Relaxed structures from a DFT study of the reaction Ga(CH3)3(g) → Ga(CH3)2* + CH3* (dissociative adsorption; Ga(CH3)2 goes to the P atom and CH3 to the Ga atom) at two bonded surface atoms (bare Ga and bare P) on clean GaAs(110)

They can include metastable forms and reference structures, such as a clean host or a free molecule. Learned potentials proposed many of the starting structures, and made any amorphous part.

A slab (As29Ga30H12P), relaxed in r2SCAN+rVV10 with the first 24 atoms held:
72
Lattice="11.9806 0 0 0 11.2954 0 0 0 27.5" pbc="T T F"
H 0 0.529 6.033
H 3.994 0.529 6.033
H 7.987 0.529 6.033
H 1.997 3.73 6
H 5.99 3.73 6
H 9.984 3.73 6
H 0 6.176 6.033
H 3.994 6.176 6.033
H 7.987 6.176 6.033
H 1.997 9.378 6
H 5.99 9.378 6
H 9.984 9.378 6
As 0 1.412 7.282
As 3.994 1.412 7.282
As 7.987 1.412 7.282
Ga 1.997 2.824 7.282
Ga 5.99 2.824 7.282
Ga 9.984 2.824 7.282
As 0 7.06 7.282
As 3.994 7.06 7.282
As 7.987 7.06 7.282
Ga 1.997 8.472 7.282
Ga 5.99 8.472 7.282
Ga 9.984 8.472 7.282
Ga 3.993 5.572 9.242
Ga 7.987 5.576 9.244
Ga 11.979 5.575 9.244
Ga 3.994 11.219 9.239
Ga 7.988 11.222 9.242
Ga 11.979 11.22 9.241
As 1.995 4.161 9.291
As 5.991 4.162 9.292
As 9.984 4.161 9.295
As 1.995 9.808 9.291
As 5.992 9.809 9.292
As 9.983 9.806 9.294
As -0.001 1.316 11.264
As 3.995 1.311 11.262
As 7.987 1.315 11.268
Ga 2 2.736 11.257
Ga 5.988 2.738 11.257
Ga 9.984 2.738 11.263
As 0 6.961 11.273
As 3.992 6.965 11.265
As 7.984 6.961 11.274
Ga 1.996 8.388 11.262
Ga 5.988 8.387 11.26
Ga 9.982 8.382 11.263
As 2.002 4.168 13.256
As 5.984 4.17 13.256
As 9.984 4.169 13.261
Ga 0.003 5.588 13.34
Ga 3.993 5.596 13.327
Ga 7.985 5.585 13.34
As 2 9.82 13.259
As 5.988 9.82 13.258
As 9.985 9.82 13.256
Ga 0.003 11.239 13.329
Ga 3.995 11.244 13.335
Ga 7.988 11.237 13.331
Ga 2.029 2.315 14.797
Ga 5.944 2.313 14.794
Ga 9.983 2.333 14.828
Ga 1.994 7.987 14.826
Ga 5.984 7.985 14.82
Ga 9.982 7.989 14.825
P 3.988 1.183 15.357
As 0.018 1.146 15.485
As 7.964 1.155 15.481
As 3.991 6.796 15.489
As 7.984 6.8 15.489
As 11.978 6.8 15.493

A slab (As29C3Ga31H21P), relaxed in r2SCAN+rVV10 with the first 24 atoms held:
85
Lattice="11.9806 0 0 0 11.2954 0 0 0 27.5" pbc="T T F"
H 0 0.529 6.033
H 3.994 0.529 6.033
H 7.987 0.529 6.033
H 1.997 3.73 6
H 5.99 3.73 6
H 9.984 3.73 6
H 0 6.176 6.033
H 3.994 6.176 6.033
H 7.987 6.176 6.033
H 1.997 9.378 6
H 5.99 9.378 6
H 9.984 9.378 6
As 0 1.412 7.282
As 3.994 1.412 7.282
As 7.987 1.412 7.282
Ga 1.997 2.824 7.282
Ga 5.99 2.824 7.282
Ga 9.984 2.824 7.282
As 0 7.06 7.282
As 3.994 7.06 7.282
As 7.987 7.06 7.282
Ga 1.997 8.472 7.282
Ga 5.99 8.472 7.282
Ga 9.984 8.472 7.282
Ga 3.994 5.574 9.243
Ga 7.99 5.577 9.247
Ga 11.978 5.577 9.247
Ga -0.001 11.22 9.242
Ga 3.994 11.217 9.235
Ga 7.988 11.22 9.242
As 1.995 4.164 9.291
As 5.992 4.164 9.291
As 9.984 4.162 9.292
As 1.996 9.807 9.289
As 5.991 9.807 9.289
As 9.984 9.805 9.297
Ga 1.997 8.377 11.25
Ga 5.99 8.377 11.249
As 3.994 1.323 11.252
As 7.99 1.318 11.267
As 11.978 1.318 11.267
Ga 1.992 2.741 11.258
Ga 5.995 2.741 11.258
Ga 9.984 2.745 11.264
As 0 6.96 11.278
As 3.994 6.958 11.268
As 7.987 6.96 11.278
Ga 9.984 8.385 11.271
As 1.993 9.798 13.234
As 5.994 9.798 13.234
As 2.004 4.181 13.254
As 5.983 4.181 13.254
As 9.984 4.188 13.256
As 9.984 9.819 13.271
Ga 0.01 11.231 13.323
Ga 3.994 11.205 13.275
Ga 7.977 11.231 13.323
Ga 0.004 5.609 13.362
Ga 3.994 5.62 13.354
Ga 7.984 5.609 13.362
Ga 1.972 2.346 14.803
Ga 6.015 2.346 14.803
Ga 9.984 2.355 14.814
Ga 9.984 7.99 14.852
Ga 1.996 8.07 14.948
Ga 5.992 8.07 14.948
P 3.994 1.241 15.258
As 7.989 1.146 15.492
As 11.979 1.146 15.492
As 0 6.809 15.513
As 3.994 6.806 15.487
As 7.987 6.809 15.513
H 2.054 10.018 16.051
H 5.933 10.018 16.051
C 2.354 9.927 17.105
C 5.634 9.927 17.105
H 2.621 8.897 17.36
H 5.366 8.896 17.359
Ga 3.994 11.063 17.354
H 1.484 10.219 17.695
H 6.504 10.219 17.695
H 3.11 1.778 18.698
H 4.881 1.775 18.7
C 3.994 1.141 18.764
H 3.993 0.667 19.748

A slab (As29C3Ga31H21P), relaxed in r2SCAN+rVV10 with the first 24 atoms held:
85
Lattice="11.9806 0 0 0 11.2954 0 0 0 27.5" pbc="T T F"
H 0 0.529 6.033
H 3.994 0.529 6.033
H 7.987 0.529 6.033
H 1.997 3.73 6
H 5.99 3.73 6
H 9.984 3.73 6
H 0 6.176 6.033
H 3.994 6.176 6.033
H 7.987 6.176 6.033
H 1.997 9.378 6
H 5.99 9.378 6
H 9.984 9.378 6
As 0 1.412 7.282
As 3.994 1.412 7.282
As 7.987 1.412 7.282
Ga 1.997 2.824 7.282
Ga 5.99 2.824 7.282
Ga 9.984 2.824 7.282
As 0 7.06 7.282
As 3.994 7.06 7.282
As 7.987 7.06 7.282
Ga 1.997 8.472 7.282
Ga 5.99 8.472 7.282
Ga 9.984 8.472 7.282
Ga 3.995 5.578 9.244
Ga 7.989 5.579 9.247
Ga 0.004 11.215 9.236
Ga 3.988 11.212 9.233
Ga 7.99 11.214 9.238
As 1.996 4.167 9.287
As 5.992 4.163 9.287
As 9.982 4.16 9.293
Ga 11.976 5.581 9.25
As 1.996 9.801 9.294
As 5.991 9.807 9.299
As 9.985 9.807 9.295
Ga 1.986 2.735 11.244
Ga 6.001 2.72 11.237
As -0.001 1.306 11.265
As 3.991 1.316 11.256
As 7.993 1.301 11.269
Ga 9.987 2.733 11.259
As 3.99 6.97 11.262
As 7.988 6.975 11.271
As 11.978 6.975 11.272
Ga 1.994 8.395 11.277
Ga 5.985 8.39 11.276
Ga 9.986 8.399 11.277
As 1.987 4.217 13.208
As 5.986 4.193 13.196
As 10.003 4.194 13.232
Ga 3.991 5.628 13.339
Ga 7.997 5.596 13.327
As 1.986 9.729 13.3
As 5.985 9.79 13.309
As 9.994 9.813 13.295
Ga 0.043 11.207 13.313
Ga 3.953 11.157 13.252
Ga 7.984 11.215 13.329
Ga 0.002 5.66 13.37
Ga 1.912 2.424 14.773
Ga 6.068 2.4 14.762
Ga 9.979 2.383 14.8
Ga 5.958 7.914 14.869
Ga 10.005 7.962 14.868
P 3.982 1.353 15.168
Ga 2.003 8.224 15.284
As 7.993 1.165 15.49
As 11.971 1.17 15.473
As 3.972 6.729 15.485
As 0.012 6.795 15.528
As 7.993 6.773 15.49
H 3.335 9.898 16.274
C 2.372 9.6 16.716
H 6.046 10.131 16.711
H 1.632 10.399 16.702
Ga 3.997 0.26 17.309
C 5.602 10.486 17.643
H 2.509 9.173 17.709
H 1.856 1.363 18.157
H 6.361 11.077 18.159
H 5.347 9.628 18.268
C 2.844 1.182 18.582
H 3.288 2.145 18.846
H 2.732 0.593 19.493

A slab (As29C3Ga31H21P), relaxed in r2SCAN+rVV10 with the first 24 atoms held:
85
Lattice="11.9806 0 0 0 11.2954 0 0 0 27.5" pbc="T T F"
H 0 0.529 6.033
H 3.994 0.529 6.033
H 7.987 0.529 6.033
H 1.997 3.73 6
H 5.99 3.73 6
H 9.984 3.73 6
H 0 6.176 6.033
H 3.994 6.176 6.033
H 7.987 6.176 6.033
H 1.997 9.378 6
H 5.99 9.378 6
H 9.984 9.378 6
As 0 1.412 7.282
As 3.994 1.412 7.282
As 7.987 1.412 7.282
Ga 1.997 2.824 7.282
Ga 5.99 2.824 7.282
Ga 9.984 2.824 7.282
As 0 7.06 7.282
As 3.994 7.06 7.282
As 7.987 7.06 7.282
Ga 1.997 8.472 7.282
Ga 5.99 8.472 7.282
Ga 9.984 8.472 7.282
Ga 0.002 5.579 9.247
Ga 3.988 5.579 9.248
Ga 7.989 5.58 9.247
Ga 0 11.215 9.238
Ga 3.999 11.215 9.234
Ga 7.982 11.212 9.234
As 1.995 4.16 9.292
As 5.99 4.168 9.287
As 9.985 4.162 9.289
As 1.998 9.811 9.292
As 5.991 9.8 9.295
As 9.983 9.805 9.301
Ga 5.977 2.735 11.243
Ga 9.995 2.718 11.24
As 0.007 1.3 11.27
As 3.992 1.304 11.262
As 7.983 1.316 11.259
Ga 2.002 2.733 11.257
As 0.008 6.976 11.27
As 3.987 6.98 11.263
As 7.982 6.967 11.27
Ga 2 8.406 11.274
Ga 5.985 8.395 11.278
Ga 9.981 8.384 11.277
As 2.019 4.188 13.236
As 5.969 4.225 13.203
As 9.988 4.195 13.197
Ga 7.945 11.147 13.248
Ga 0.016 5.597 13.326
As 5.972 9.73 13.301
As 2.01 9.815 13.296
As 9.982 9.79 13.306
Ga -0.001 11.215 13.33
Ga 4.034 11.217 13.32
Ga 7.985 5.622 13.35
Ga 3.988 5.668 13.357
Ga 2.033 2.35 14.777
Ga 5.825 2.433 14.76
Ga 10.114 2.43 14.792
Ga 9.952 7.917 14.865
Ga 2.016 7.962 14.868
As 7.961 1.358 15.26
Ga 5.989 8.216 15.276
P 3.977 1.197 15.353
As 0.044 1.156 15.496
As 7.967 6.735 15.49
As 0.005 6.774 15.49
As 4 6.787 15.521
H 7.304 9.87 16.307
C 6.33 9.583 16.732
H 5.59 10.382 16.697
H 9.991 10.101 16.822
Ga 7.913 0.165 17.454
H 6.431 9.133 17.719
C 9.551 10.435 17.764
H 5.753 1.277 18.221
H 10.298 11.05 18.27
H 9.339 9.564 18.387
C 6.713 1.069 18.694
H 7.156 2.016 19.011
H 6.544 0.454 19.579

A slab (As29C3Ga31H21P), relaxed in r2SCAN+rVV10 with the first 24 atoms held:
85
Lattice="11.9806 0 0 0 11.2954 0 0 0 27.5" pbc="T T F"
H 0 0.529 6.033
H 3.994 0.529 6.033
H 7.987 0.529 6.033
H 1.997 3.73 6
H 5.99 3.73 6
H 9.984 3.73 6
H 0 6.176 6.033
H 3.994 6.176 6.033
H 7.987 6.176 6.033
H 1.997 9.378 6
H 5.99 9.378 6
H 9.984 9.378 6
As 0 1.412 7.282
As 3.994 1.412 7.282
As 7.987 1.412 7.282
Ga 1.997 2.824 7.282
Ga 5.99 2.824 7.282
Ga 9.984 2.824 7.282
As 0 7.06 7.282
As 3.994 7.06 7.282
As 7.987 7.06 7.282
Ga 1.997 8.472 7.282
Ga 5.99 8.472 7.282
Ga 9.984 8.472 7.282
Ga 4.003 5.572 9.243
Ga 7.981 5.572 9.241
Ga 11.978 5.572 9.239
Ga 3.994 11.215 9.229
Ga 7.988 11.224 9.244
Ga 11.978 11.22 9.243
As 1.998 4.167 9.291
As 5.992 4.153 9.303
As 9.982 4.163 9.291
As 1.996 9.806 9.292
As 5.992 9.807 9.292
As 9.983 9.806 9.294
As 4 1.344 11.225
Ga 1.996 8.368 11.248
As 7.985 1.323 11.262
As 11.976 1.324 11.264
Ga 1.99 2.746 11.26
Ga 9.977 2.747 11.264
Ga 6.005 2.761 11.302
As 3.997 6.953 11.277
As 7.985 6.953 11.272
As 11.979 6.952 11.269
Ga 5.994 8.378 11.256
Ga 9.982 8.377 11.26
As 1.993 9.822 13.228
As 6.012 9.83 13.241
As 9.966 9.827 13.24
Ga 4.005 11.218 13.213
As 5.992 4.1 13.33
As 2.015 4.174 13.269
As 9.971 4.177 13.264
Ga 4.05 5.576 13.345
Ga 7.945 5.573 13.335
Ga 11.977 5.58 13.336
Ga 11.968 11.231 13.311
Ga 7.989 11.292 13.346
Ga 1.915 2.317 14.798
Ga 9.938 2.344 14.831
Ga 1.989 7.997 14.802
Ga 6.001 8.006 14.82
Ga 9.983 8.002 14.806
P 4.008 1.309 15.15
Ga 6.061 2.678 15.356
As 7.984 1.139 15.491
As 11.937 1.136 15.485
As 3.992 6.835 15.484
As 7.992 6.814 15.482
As 11.979 6.81 15.479
H 1.412 10.107 16.562
H 6.419 10.181 16.605
Ga 3.907 10.82 16.656
C 5.817 3.676 17.037
H 4.873 4.221 17.037
H 6.631 4.39 17.171
C 2.209 10.105 17.308
C 5.616 10.168 17.345
H 2.353 9.099 17.708
H 5.505 9.168 17.768
H 5.826 2.974 17.874
H 1.857 10.746 18.122
H 5.941 10.841 18.146

A slab (As29C3Ga31H21P), relaxed in r2SCAN+rVV10 with the first 24 atoms held:
85
Lattice="11.9806 0 0 0 11.2954 0 0 0 27.5" pbc="T T F"
H 0 0.529 6.033
H 3.994 0.529 6.033
H 7.987 0.529 6.033
H 1.997 3.73 6
H 5.99 3.73 6
H 9.984 3.73 6
H 0 6.176 6.033
H 3.994 6.176 6.033
H 7.987 6.176 6.033
H 1.997 9.378 6
H 5.99 9.378 6
H 9.984 9.378 6
As 0 1.412 7.282
As 3.994 1.412 7.282
As 7.987 1.412 7.282
Ga 1.997 2.824 7.282
Ga 5.99 2.824 7.282
Ga 9.984 2.824 7.282
As 0 7.06 7.282
As 3.994 7.06 7.282
As 7.987 7.06 7.282
Ga 1.997 8.472 7.282
Ga 5.99 8.472 7.282
Ga 9.984 8.472 7.282
Ga 3.994 5.574 9.243
Ga 7.989 5.577 9.247
Ga 11.978 5.577 9.247
Ga -0.001 11.22 9.242
Ga 3.994 11.217 9.235
Ga 7.988 11.22 9.242
As 1.995 4.164 9.291
As 5.992 4.164 9.291
As 9.984 4.162 9.292
As 1.996 9.807 9.289
As 5.991 9.807 9.289
As 9.984 9.805 9.297
Ga 1.997 8.377 11.249
Ga 5.99 8.377 11.249
As 3.994 1.323 11.251
As 7.99 1.319 11.267
As 11.978 1.319 11.267
Ga 1.992 2.742 11.259
Ga 5.995 2.742 11.259
Ga 9.984 2.746 11.264
As 0 6.959 11.278
As 3.994 6.958 11.268
As 7.987 6.959 11.278
Ga 9.984 8.384 11.271
As 1.993 9.799 13.233
As 5.994 9.799 13.233
As 2.004 4.181 13.255
As 5.984 4.181 13.255
As 9.984 4.188 13.257
As 9.984 9.819 13.271
Ga 0.009 11.231 13.321
Ga 3.994 11.204 13.274
Ga 7.978 11.231 13.321
Ga 0.004 5.609 13.362
Ga 3.994 5.62 13.357
Ga 7.983 5.609 13.362
Ga 1.971 2.343 14.802
Ga 6.016 2.343 14.802
Ga 9.984 2.355 14.814
Ga 9.984 7.99 14.853
Ga 1.995 8.072 14.947
Ga 5.992 8.072 14.947
P 3.994 1.24 15.257
As 7.99 1.144 15.491
As 11.978 1.144 15.491
As 0.001 6.809 15.513
As 3.994 6.81 15.487
As 7.987 6.809 15.513
H 2.055 10.019 16.049
H 5.937 10.022 16.049
C 2.354 9.928 17.104
C 5.635 9.928 17.102
H 2.62 8.898 17.359
H 5.366 8.897 17.353
Ga 3.994 11.063 17.352
H 1.484 10.222 17.692
H 6.503 10.218 17.695
H 3.111 1.78 18.695
H 4.882 1.778 18.695
C 3.996 1.144 18.76
H 3.995 0.671 19.745

A slab (As29C3Ga31H21P), relaxed in r2SCAN+rVV10 with the first 24 atoms held:
85
Lattice="11.9806 0 0 0 11.2954 0 0 0 27.5" pbc="T T F"
H 0 0.529 6.033
H 3.994 0.529 6.033
H 7.987 0.529 6.033
H 1.997 3.73 6
H 5.99 3.73 6
H 9.984 3.73 6
H 0 6.176 6.033
H 3.994 6.176 6.033
H 7.987 6.176 6.033
H 1.997 9.378 6
H 5.99 9.378 6
H 9.984 9.378 6
As 0 1.412 7.282
As 3.994 1.412 7.282
As 7.987 1.412 7.282
Ga 1.997 2.824 7.282
Ga 5.99 2.824 7.282
Ga 9.984 2.824 7.282
As 0 7.06 7.282
As 3.994 7.06 7.282
As 7.987 7.06 7.282
Ga 1.997 8.472 7.282
Ga 5.99 8.472 7.282
Ga 9.984 8.472 7.282
Ga 3.992 5.578 9.244
Ga 11.979 5.58 9.248
Ga 3.999 11.211 9.233
Ga 7.983 11.215 9.237
Ga 11.978 11.214 9.238
As 1.995 4.163 9.287
As 5.992 4.168 9.287
As 9.985 4.16 9.293
Ga 7.992 5.581 9.25
As 1.996 9.807 9.299
As 5.991 9.801 9.294
As 9.982 9.807 9.295
Ga 1.986 2.719 11.237
Ga 6.001 2.735 11.244
As 3.996 1.316 11.255
As 7.988 1.306 11.265
As 11.974 1.3 11.269
Ga 9.981 2.733 11.258
As 3.997 6.971 11.262
As 7.989 6.975 11.271
As 11.979 6.975 11.271
Ga 2.002 8.389 11.276
Ga 5.993 8.396 11.277
Ga 9.981 8.399 11.277
As 2.001 4.192 13.197
As 5.999 4.217 13.208
As 9.965 4.194 13.232
Ga 3.996 5.628 13.338
Ga 11.971 5.596 13.328
As 6.001 9.729 13.301
As 2.002 9.791 13.307
As 9.973 9.813 13.296
Ga 0.003 11.215 13.33
Ga 4.034 11.159 13.253
Ga 7.944 11.207 13.314
Ga 7.985 5.659 13.37
Ga 1.919 2.4 14.764
Ga 6.073 2.425 14.775
Ga 9.987 2.382 14.8
Ga 2.031 7.916 14.869
Ga 9.963 7.96 14.868
P 4.004 1.353 15.17
Ga 5.985 8.221 15.282
As 7.995 1.171 15.475
As 11.973 1.165 15.491
As 4.014 6.728 15.484
As 7.976 6.791 15.527
As 11.977 6.774 15.49
H 4.658 9.899 16.265
C 5.615 9.595 16.717
H 1.923 10.145 16.681
H 6.36 10.391 16.712
Ga 3.986 0.243 17.305
C 2.378 10.465 17.621
H 5.467 9.165 17.706
H 6.11 1.367 18.166
H 2.635 9.584 18.212
H 1.627 11.041 18.164
C 5.128 1.159 18.591
H 4.668 2.108 18.877
H 5.255 0.554 19.49

A slab (As29C3Ga31H21P), relaxed in r2SCAN+rVV10 with the first 24 atoms held:
85
Lattice="11.9806 0 0 0 11.2954 0 0 0 27.5" pbc="T T F"
H 0 0.529 6.033
H 3.994 0.529 6.033
H 7.987 0.529 6.033
H 1.997 3.73 6
H 5.99 3.73 6
H 9.984 3.73 6
H 0 6.176 6.033
H 3.994 6.176 6.033
H 7.987 6.176 6.033
H 1.997 9.378 6
H 5.99 9.378 6
H 9.984 9.378 6
As 0 1.412 7.282
As 3.994 1.412 7.282
As 7.987 1.412 7.282
Ga 1.997 2.824 7.282
Ga 5.99 2.824 7.282
Ga 9.984 2.824 7.282
As 0 7.06 7.282
As 3.994 7.06 7.282
As 7.987 7.06 7.282
Ga 1.997 8.472 7.282
Ga 5.99 8.472 7.282
Ga 9.984 8.472 7.282
Ga 0.002 5.579 9.247
Ga 3.988 5.579 9.247
Ga 7.989 5.579 9.247
Ga 0.001 11.215 9.238
Ga 3.999 11.215 9.234
Ga 7.982 11.213 9.235
As 1.994 4.16 9.292
As 5.99 4.168 9.287
As 9.985 4.162 9.289
As 1.998 9.811 9.292
As 5.991 9.8 9.295
As 9.983 9.805 9.301
Ga 5.977 2.734 11.243
Ga 9.995 2.717 11.24
As 0.007 1.3 11.27
As 3.992 1.303 11.262
As 7.983 1.315 11.26
Ga 2.002 2.733 11.257
As 0.007 6.977 11.27
As 3.987 6.981 11.262
As 7.982 6.968 11.269
Ga 2 8.407 11.274
Ga 5.985 8.395 11.277
Ga 9.98 8.385 11.278
As 2.02 4.188 13.236
As 5.97 4.226 13.201
As 9.989 4.196 13.196
Ga 7.945 11.146 13.25
Ga 0.017 5.598 13.325
Ga 7.985 5.622 13.349
As 5.972 9.729 13.301
As 2.01 9.815 13.297
As 9.981 9.789 13.308
Ga 4.035 11.217 13.322
Ga 11.979 11.215 13.331
Ga 3.988 5.668 13.356
Ga 2.035 2.351 14.778
Ga 5.826 2.435 14.759
Ga 10.116 2.433 14.792
Ga 9.952 7.915 14.867
Ga 2.016 7.962 14.868
As 7.962 1.361 15.259
Ga 5.989 8.216 15.275
P 3.978 1.198 15.353
As 0.044 1.158 15.496
As 7.966 6.733 15.489
As 0.005 6.772 15.49
As 4 6.788 15.521
H 7.297 9.882 16.284
C 6.338 9.58 16.73
H 5.587 10.369 16.719
H 9.985 10.104 16.813
Ga 7.913 0.17 17.452
H 6.468 9.124 17.71
C 9.546 10.43 17.758
H 5.757 1.288 18.219
H 10.295 11.035 18.272
H 9.328 9.553 18.371
C 6.714 1.074 18.694
H 7.16 2.018 19.016
H 6.54 0.456 19.576
